DFT results

Be4TeSe3 (P-43m); PBEsol; bulk modulus B 73 GPa